First-principles data

[HSE06 hybrid DFT] triclinic AsSbSnSr2 [P-1], Si_As center, 1 in every 6 substituted: substitution energy = 2.56 eV